{"formula": "halite (NaCl)", "case": "(110) facet, 15.8 Å thick film", "xc": "revPBE", "EA [eV]": 1.6, "experimental value": "NaCl (Fm-3m): electron affinity 0.5 eV"}
{"formula": "ordered Si2.5Ge1.5C", "sg": "Imm2", "case": "(100) facet, 3.5 Å thick film", "xc": "PBEsol", "EA [eV]": 4.4}
{"formula": "SnSiGe2", "sg": "I-42d", "case": "(110) surface, 8.4 Å film, hydrogen-capped", "xc": "LDA", "EA [eV]": 3.2}
{"formula": "theta-Al2O3", "case": "(001) facet, 21.9 Å thick film", "xc": "LDA", "EA [eV]": 4.1, "experimental value": "Al2O3 (phase not stated): electron affinity 1.92 eV"}
{"formula": "zinc-blende AlP", "sg": "F-43m", "case": "(110) facet, 3.9 Å thick film", "xc": "revPBE+D3(BJ)", "EA [eV]": 3.8}
{"formula": "In1 S1", "sg": "P6_3/mmc", "case": "ultrathin sheet, number of layers: 1", "xc": "LDA", "EA [eV]": 4.8}
{"formula": "rhombohedral Bi2Se3", "sg": "R-3m", "case": "ultrathin sheet, 3 layers thick", "xc": "HSE06", "EA [eV]": 5.0}
{"formula": "BCT-ZnO", "case": "(100) facet, 5.5 Å thick film", "xc": "PBEsol", "EA [eV]": 4.1, "experimental value": "ZnO (P63mc): electron affinity 4.35 eV (approximate)"}
{"formula": "ordered In0.4Al0.6P0.6As0.4", "sg": "R3m", "case": "(11-20) facet, 8.1 Å thick film", "xc": "PBEsol", "EA [eV]": 4.2}
{"formula": "O5 Ta2", "sg": "Cmmm", "case": "(010) facet, 13.1 Å thick film", "xc": "PBE", "EA [eV]": 4.6, "experimental value": "O5 Ta2 (phase not stated): electron affinity 3.3 eV"}
{"formula": "Se1 Zn1", "case": "film with its surfaces parallel to the (110) planes, roughly 8 angstroms thick", "xc": "HSE06", "EA [eV]": 3.3}
{"formula": "ordered InTe0.25Se0.25S0.5", "sg": "Cm", "case": "ultrathin sheet, 2 layers thick", "xc": "r2SCAN+rVV10", "remark": "doubtful", "EA [eV]": 4.6}